Calculated properties

Q: What does revM11 give for Cd2Sc3InO8 (cadmium scandium indium oxide) (R-3m) (-3.6% biaxial strain in the (0001) plane, other dimensions held)?
A: The calculated direct band gap is 10.08 eV.

Q: What does HLE17 give for ScAl4P5 (scandium aluminum phosphide) (I-4)?
A: The calculated direct band gap is 2.624 eV.

Q: What does r2SCAN+D3(BJ) give for Sr2AgAs (strontium silver arsenide) (Fm-3m)?
A: The calculated direct band gap is 0.632 eV.

Task: estimate the SOGGA result for InAl3P2As2 (Cm).
Answer: calculated direct band gap 1.651 eV